First-principles data

trigonal Sc2Hf3N4 (P-3m1) | r2SCAN meta-GGA | work function ϕ (energetically favoured facet and termination, most nitrogen-rich conditions) 2.90 eV